Calculated properties

Compound, Symmetry, System, Theory, Result
MgRh6P4 (magnesium rhodium phosphide), "P-6m2, #187", -, DFT-PBE, average DOS within approximately ±0.4 eV of the Fermi level 0.438 states/eV per atom
intermetallic Fe6CoPt, "P4/mmm, #123", -1% uniaxial strain parallel to [110], DFT-PBE, cell volume per atom 12.3 A^3/atom